DFT results

DFT-r2SCAN predicts that Rb2Mo3O10 (space group Pnma) has an average volume per atom of 15.9 Å3/atom.

DFT-r2SCAN gives Mg3In2N (space group P-3m1) an average volume per atom of 19.6 Å3/atom.

r2SCAN+rVV10 gives AgLuS2 (space group P3m1) an average volume per atom of 22.1 Å3/atom.

DFT-r2SCAN predicts that LuAgBe3S5 (space group R3m) has an average volume per atom of 17.4 Å3/atom.